Computed values

* HfTaSi2 in P4/mmm, neutral Hf-on-Ta antisite, 32-atom cell: DFT-PBEsol density of states within about 0.4 eV of the Fermi energy 0.485 states/eV per atom
* Hf$_4$C$_3$N in Pm$\bar{3}$m, cubic: r²SCAN+rVV10 density of states within about 0.4 eV of the Fermi energy 0.160 states/eV per atom
* Sr$_2$TiRuO$_6$ in I4/m, tetragonal: SCAN density of states within about 0.4 eV of the Fermi energy 0.197 states/eV per atom, spin polarization P close to the Fermi level -96.41 %, maximum spin magnetic moment on a single atom 1.414 μ_B
* cubic zirconium nitride, neutral V$_{Zr}$, 32-atom supercell: DFT-PBE density of states within about 0.4 eV of the Fermi energy 0.325 states/eV per atom